{"formula": "neutral Fe atom interacting with a neutral Ge atom in vacuum", "case": "lowest-energy electronic state found", "xc": "scalar-relativistic r2SCAN", "HOMO energy at 0.25 Å [eV]": -5.09, "HOMO energy at 0.3 Å [eV]": -4.43, "HOMO energy at 0.35 Å [eV]": -4.82, "HOMO energy at 0.4 Å [eV]": -5.71, "HOMO energy at 0.45 Å [eV]": -5.79, "HOMO energy at 0.5 Å [eV]": -5.76}
{"formula": "a-InGaZnO4 obtained at a quenching rate of 270 K ps⁻¹", "case": "In atom (bonded to 4 O; 3.60 Å from the defect) at an O vacancy holding two H (charge 0; as two H on metals; the missing O was bonded to 2 Ga and 1 Zn; nearest metals Zn at 1.8 Å, Ga at 2.0 Å, Ga at 2.2 Å, In at 3.6 Å and Zn at 3.7 Å)", "xc": "HSE06 on r2SCAN geometries", "remark": "such values missed their lab check, which had only other elements; a learned potential made the glass; includes a lasting rearrangement of the glass", "C_Q (e²qQ/h) of ¹¹⁵In [MHz]": 188}
{"formula": "an isolated pair of neutral He and Lu atoms", "case": "lowest electronic state found, relative to the separate atoms", "xc": "scalar-relativistic PBE0", "remark": "not checked against measurements", "V(r = 0.8 Å) [eV]": 52.06, "V(r = 0.9 Å) [eV]": 34.19, "V(r = 1 Å) [eV]": 22.80, "V(r = 1.1 Å) [eV]": 15.25, "V(r = 1.2 Å) [eV]": 10.17, "V(r = 1.3 Å) [eV]": 6.762}
{"formula": "AlH3Cl* + WO2Cl* → WHO2Cl* + AlH2Cl* on W(110)", "xc": "rev-vdW-DF2", "remark": "this method missed its lab check", "activation energy relative to the separately adsorbed reactants [eV]": 0.49}
{"formula": "the aqueous oxidation of the Si-Si bond of Si(SiH3)2(OH)-SiH3 (a cluster model of silicon) by Br2", "case": "3 further explicit waters, etchant at 1 mol/L, one-step oxidation", "xc": "ωB97M-V/SMD//B3LYP-D4", "remark": "this method missed its lab check", "electronic energy of the transition state relative to the separated reactants (2 Si-Br bonds form, Si-Si breaks and Br-Br breaks) [kJ/mol]": 10.2, "ΔE_el(separated reactants → product complex) [kJ/mol]": -396.2}
{"formula": "hydroxylated m-HfO2(-111) (2.3 terminal OH nm⁻², 2.3 bridging OH nm⁻²)", "case": "reaction O-H* + SiH3(NSi2H6) → O-SiH3* + disilazane (first ligand exchange), periodic surface cell, 1.31 nm²", "xc": "r2SCAN+rVV10", "remark": "this method missed its lab check on barriers; a more strongly bound state lies off this path; other bonds change too", "activation barrier from the adsorbed state [eV]": 0.30}
{"formula": "gas-phase dissociative electron attachment e⁻ + Al(CH2tBu)Cl2 → AlCl2⁻ + CH2tBu", "xc": "PBE0-D3(BJ)//ωB97X-D3(BJ)", "remark": "not checked against measurements", "thermodynamic energy threshold E_thr at 0 K [eV]": 1.07}
{"formula": "slab model of the tetragonal ZrO2 (112) surface (P42/nmc, free-standing, 8 cation layers)", "case": "hkl for a 3.6 × 3.6 × 5.2 Å cell, ε_biax = -1.5%, bare", "xc": "HSE06 on r2SCAN+rVV10 geometries", "remark": "not checked against measurements; the k-mesh can miss a band edge", "electron affinity (EA) based on the bulk conduction band edge, averaged over the top and bottom surfaces [eV]": 2.08}